Simulation summary

Mo2Ti2CN3 (Pmm2); GGA-PBE; density of states within about 0.2 eV of the Fermi level 0.568 states/eV per atom
LaTiSi2 (Pmn21), under biaxial strain of +1% in the (001) plane, other dimensions fixed; GGA-PBEsol; density of states within about 0.2 eV of the Fermi level 0.670 states/eV per atom; energy relative to the unstrained cell 3.092 meV/atom; mean in-plane stress, positive in tension 2.434 GPa